Calculated properties

CdS [P63mc] | PBE | theoretical band gap: 1.19 eV; vs experiment: CdS (β, zincblende, F-43m): band gap = 2.5 eV